Calculated properties

At the MS-PBEl level, orthorhombic LiLa2O3H (space group Immm) (+3% shear strain between [100] and [010]) shows an electron effective mass of 0.65 m_e.

According to TASK, W2MoSe4Te2 (space group P3m1) has a hole effective mass (harmonic mean over directions) of 0.854 m_e.

At the PBEsol+U level, H8Mn3P2O12 (space group P21/c) (remark: not the ground state) shows a volume per atom of 9.0 Å^3/atom.

At the vdW-DF-cx level, rhombohedral BaMgZn2 (space group R3m) shows a ΔHf of -0.11 eV/atom.

At the vdW-DF-cx level, InAl3P4 (space group P3m1) shows a computed band gap of 1.41 eV.

At the DFT-PBEsol level, rhombohedral Fe3RhSi4 (space group R3) shows a transverse sound velocity vt of the polycrystalline aggregate of 4.016 km s⁻¹ and a Debye temperature from elastic wave velocities of 593.9 K.

At the rev-vdW-DF2 level, monoclinic In2Se5 (space group Cc) shows an electron effective mass of 0.22 m_e.

At the DFT-PBEsol level, tetragonal VWFe2Co8 (space group P-4m2) (remark: doubtful) shows a volume per atom of 11.1 Å^3/atom.

According to LDA (VWN), rhombohedral Li2PdBr6 (space group R-3) has an electron effective mass of 1.21 m_e.

At the optPBE-vdW level, Y8CoAg2 (space group C2/m) (+1.5% uniaxial strain along [001]) shows an average DOS within approximately ±0.4 eV of the Fermi level of 1.021 states/eV per atom.

At the SCAN level, CsBaP (space group F-43m) shows a volume per atom of 42.0 Å^3/atom.

According to DFT-PBEsol, YRu3Ni2 (space group P6/mmm) (on the lattice of YFe3Ni2) (remark: doubtful) has an average DOS within approximately ±0.2 eV of the Fermi level of 0.849 states/eV per atom.

According to DFT (r2SCAN), tetragonal MnCo2Pt9 (space group P4/mmm) has a lattice constant a of 3.879 Å, a lattice parameter c of 11.68 Å, a theoretical density of 18.22 g/cc and an avg. NN distance rNN of 2.736 Å.

At the DFT (r2SCAN) level, monoclinic Hg3Zn2CdSe3Te3 (space group Cm) shows a volume per atom of 30.1 Å^3/atom.

At the rVV10 level, A15 V3Ni (on the lattice of V3Ir) (remark: doubtful) shows a magnetization M of 0.00 μB per atom.

At the DFT-PBEsol level, tetragonal La4Cu4O4SSe3 (space group P4mm) (+1.6% uniaxial strain along [110], other dimensions held) shows an electron effective mass of 0.55 m_e.

According to DFT-PBEsol, Mn4GaC2As (space group P-6m2) (no spin) has a volume per atom of 10.7 Å^3/atom.

At the r2SCAN+D3(BJ) level, orthorhombic Ca4ZnCu5Sn2 (space group Amm2) shows a computed band gap of 0.00 eV.

According to hybrid DFT (HSE06), orthorhombic SrMg2Zn6 (space group Immm) has an average DOS within approximately ±0.2 eV of the Fermi level of 0.339 states/eV per atom.

At the hybrid DFT (HSE06) level, orthorhombic InSb (space group Cmcm) (+2% biaxial strain in the (100) plane, other dimensions held) shows a computed band gap of 0.00 eV. When unstrained InSb (zincblende, F-43m) is measured, the band gap is 0.17 eV (300 K).

According to DFT (r2SCAN), orthorhombic Pd6AuCu2Sn3 (space group Pmmm) (-2.25% biaxial strain in the (010) plane, other dimensions held) has a wavenumber of the lowest-lying optical phonon at the Brillouin zone centre (negative if imaginary) of 62.06 cm^-1.

At the DFT-PBEsol level, hexagonal Y3Ni2MnAl3 (space group P-62m) shows a volume per atom of 18.0 Å^3/atom.

At the hybrid DFT (HSE06) level, orthorhombic Tl3AgH4 (space group Imm2) shows an electron effective mass of 0.31 m_e.

According to DFT (r2SCAN), monoclinic Cd5Hg2STe6 (space group Cm) (-1.2% biaxial strain in the (001) plane) has an energy relative to the unstrained structure of 1.744 meV per atom and an average in-plane normal stress (+ tensile, − compressive) of -0.627 GPa.